crystal & symmetry & functional & result \\
\hline
Ti5TaO12 & C2/m & r2SCAN+U & opposite-spin valence band edge below the VBM 2.42 eV; spin splitting between the conduction band edges 0.05 eV \\
HfH2S & R3m, no. 160 & r²SCAN & computed direct gap E_g,dir with spin-orbit coupling included 0.69 eV \\
C8H13NO3 & P-1, no. 2 & HSE & computed bandgap 5.5 eV \\
Cs2AgBi & Cmcm, no. 63 & r²SCAN & r2SCAN gap without SOC 1.29 eV \\